Computed values

Calculations on a C atom (in C5O5W; bonded to O and W; one of 2 alike) of reacted W(CO)6 (split into C5O5W (on Ta) and CO (on Ta)) on adsorbate-free Ta (110) facet (adsorption density 0.81 nm⁻²) with r2SCAN+rVV10 (remark: other products may be lower) yield a r(C-O) of 1.15 angstrom, a r(C-W) of 2.00 angstrom and a vertical distance above the highest heavy atom of the adsorbate-free surface of 3.6 angstrom. Calculations on a C atom (bonded to O and Co, and to 3 Ru of the surface; one of 4 alike) of intact adsorbed dicobalt hexacarbonyl tert-butylacetylene on adsorbate-free Ru (0001) facet (adsorption density 0.63 nm⁻²) with r2SCAN+rVV10 (remark: partly dissociated, with a bond stretched by over 18%) yield a r(C-O) of 1.24 angstrom, a r(C-Co) of 1.89 angstrom, a shortest adsorbate–surface C–Ru distance of 2.12 angstrom, a d_max(C–Ru) to the surface of 2.21 angstrom and a vertical distance above the highest heavy atom of the adsorbate-free surface of 1.6 angstrom. With r2SCAN+rVV10, we obtain for a C atom (in C4MoO4; bonded to O and Mo) of reacted Mo(CO)6 (split into C4MoO4 (on Ti), C (on Ti), O (on Ti) and CO (on Ti)) on adsorbate-free Ti (0001) facet (adsorption density 0.84 nm⁻²) (remark: other products may be lower) a r(C-O) of 1.15 angstrom, a r(C-Mo) of 1.98 angstrom and a vertical distance above the highest heavy atom of the adsorbate-free surface of 3.5 angstrom.